Computed values

Calculations on PuCu2O4 (I4_1/a, no. 88) with r2SCAN+U yield a modulus of rigidity (G) of 58 GPa and a Young's modulus of elasticity of 158 GPa.
Calculations on smirnite (Bi2O5Te) with r2SCAN+rVV10 yield a modulus of rigidity (G) of 31 GPa and a Young's modulus of elasticity of 77 GPa.
With r2SCAN+rVV10, we obtain for Mg2Zn5Al2(Br2Cl)2(OH)14F4 (P-1) a modulus of rigidity (G) of 14 GPa and a Young's modulus of elasticity of 36 GPa.
With r2SCAN+U, we obtain for V3HfO6 (P1, no. 1) a modulus of rigidity (G) of 90 GPa and a Young's modulus of elasticity of 235 GPa.
With DFT-r2SCAN, we obtain for InZnCu5Zr3 (R3m, no. 160) a modulus of rigidity (G) of 41 GPa and a Young's modulus of elasticity of 111 GPa.
With DFT-r2SCAN, we obtain for Ru8Nd7O24 (Pm, no. 6) a modulus of rigidity (G) of 58 GPa and a Young's modulus of elasticity of 159 GPa.
With r2SCAN+rVV10, we obtain for Ga2CaSi2As2 (R-3m, no. 166) a modulus of rigidity (G) of 52 GPa and a Young's modulus of elasticity of 127 GPa.
Calculations on Sc2Ge5Te9 (P31m) with r2SCAN+rVV10 yield a modulus of rigidity (G) of 16 GPa and a Young's modulus of elasticity of 41 GPa.